Calculated properties

OSSc2Zr6 in Fm-3m was studied in MACE-MPA-0 (machine-learned potential), where its bulk modulus B equals 107 GPa.